crystal  space group  functional  formation energy [eV/atom]
Cs2TaTe3O12  R-3m  r2SCAN  -1.71
BaFeRuO6  P312, No. 149  r2SCAN+U  -1.65